r²SCAN predicts that F-43m GaAs containing 3.4×10²⁰ cm⁻³ of Al_Ga defects (1.56% of Ga sites) (periodically repeated neutral impurity with -43m point symmetry, at the pure host's r2SCAN lattice constants) (remark: not checked against measurements) has a mean nearest-neighbor distance of Al of 2.452 Å, a displacement of Al from the lattice site of 0.00 Å and a mean nearest-neighbor distance of the replaced atom in the undoped host of 2.454 Å.